Crystal & Symmetry & System & Functional & Remark & Result \\
\hline
C & Fd-3m & Cl at a substitutional site, charge -2, spin 1/2, about Cs symmetry, nucleus: C with 4 C at 1.53 to 1.54 Å, 3.73 Å from the atom with the most spin, mean of 2 alike & DD-PBE0 on HSE06 geometries & - & isotropic ¹³C hyperfine coupling constant 17.5 MHz; dipolar ¹³C hyperfine coupling constant T (A∥ = a_iso + 2T) 1.10 MHz; integrated spin magnetization in the atom's Voronoi volume 0.010 electrons \\
4H-SiC & - & substitutional As on the Si site next to a missing Si atom, 4H polytype, charge -1, spin 1, on the quasi-cubic site of Si and the quasi-cubic site of Si, about C1 symmetry, nucleus: C with 3 Si at 1.83 to 1.84 Å, with the most spin & PBEsol on HSE06 geometries & - & isotropic ¹³C hyperfine coupling constant 46.0 MHz; dipolar ¹³C hyperfine coupling constant T (A∥ = a_iso + 2T) 24.5 MHz; integrated spin magnetization in the atom's Voronoi volume 0.573 electrons \\
alpha-quartz SiO2 & P3221 & interstitial C, charge +1, spin 1/2, about C1 symmetry, nucleus: C with 1 O at 1.17 Å and 2 Si at 1.97 to 2.00 Å, part of the defect, 1.17 Å from the atom with the most spin & DFT-HSE06 & a lower, rearranged state exists & isotropic ¹³C hyperfine coupling constant -64.1 MHz; dipolar ¹³C hyperfine coupling constant T (A∥ = a_iso + 2T) 27.0 MHz; integrated spin magnetization in the atom's Voronoi volume 0.221 electrons; site-projected net spin of s character (PAW sphere) -0.005 electrons; atomic p spin population ρp (PAW sphere) 0.096 electrons \\
diamond cubic Si & - & C at a substitutional site next to Cr at an interstitial site, charge 0, spin 2, about Cs symmetry, nucleus: C with 3 Si at 1.91 to 1.94 Å and 1 Cr at 2.08 Å, part of the defect, 2.08 Å from the atom with the most spin & r²SCAN on HSE06 geometries & rough, as it's sensitive to the k-mesh; in a test radical the isotropic part was over 25% off the all-electron value & isotropic ¹³C hyperfine coupling constant -9.29 MHz; dipolar ¹³C hyperfine coupling constant T (A∥ = a_iso + 2T) -2.08 MHz \\